crystal, space group, system, theory, result
CsPd2AuS4 (cesium palladium gold sulfide), Cmmm, -, r2SCAN+rVV10, computed electronic band gap 0.78 eV
Mn2SnBr6 (manganese tin bromide), Pnnm, -, r2SCAN+U+rVV10, formation energy from the elements -1.06 eV per atom
La-Au compound LaAu2, P-62m, no spin, DFT-r2SCAN, formation energy from the elements -0.86 eV per atom
YRh3B2, P6/mmm, -, DFT-r2SCAN, volume 13.1 Å^3/atom